DFT results

According to r2SCAN+rVV10, initially bare Si0.5Ge0.5(100), with buckled dimers (p(2×2)), after adsorbing 4.9 HF per nm² (1.23 nm^2 surface supercell) (remark: a rebuilt layer, which a real surface needn't reach; from a provisional projection; one random arrangement of the alloy) has a mean H-Ge ICOHP (added H bonded to 1 Ge) of -6.13 eV and a mean H-Ge bond order ICOBI (added H bonded to 1 Ge) of 0.93. According to r2SCAN+rVV10, bare buckled-dimer Ge(100), p(2×2) cell, following HCl adsorption to 6.3 × 10¹⁴ molecules cm⁻² (1.28 nm^2 surface supercell) (remark: a rebuilt layer, which a real surface needn't reach; from a provisional projection) has a mean H-Ge ICOHP (added H bonded to 1 Ge) of -6.14 eV and a mean H-Ge bond order ICOBI (added H bonded to 1 Ge) of 0.91.